{"formula": "MgHgZn2Te2Se2", "sg": "C2, no. 5", "xc": "LDA", "remark": "doubtful: it includes the strain energy of another functional's geometry", "ΔH_mix relative to MgHgZn2Se4 (I-42m) and MgHgZn2Te4 (I-42m) [meV per atom]": 7.657}